Simulation summary

Task: estimate the HSE06 result for a Si dangling bond (backed by two Si and one Ge, a centre of the Pb family) with P in place of the Si near the interface of SiO2 on Si0.5Ge0.5(001) strained to the silicon lattice (0.9 Å into the Si0.5Ge0.5 from interface 1) (remark: one site in one model; not checked against measurements).
Answer: passivation reaction energy (negative if exothermic) exchanging atoms with black P and Si (Fermi level at mid-gap of Si0.5Ge0.5) -1.52 eV